DFT results

With r²SCAN, we obtain for an O atom (bonded to 1 Ga and 2 Zn; 2.92 Å from the defect) at interstitial H (charge -1; as H on metal; nearest metals Zn at 1.6 Å, In at 1.8 Å, Zn at 3.0 Å, Ga at 3.2 Å and In at 3.3 Å) in InGaZnO4 (amorphous, quench rate = 270 K/ps) (remark: such values missed their lab check; a learned potential made the glass; usually not the lowest form at this charge; includes a lasting rearrangement of the glass) a quadrupole coupling C_Q of ¹⁷O of -4.56 MHz and a field-gradient asymmetry η of 0.62.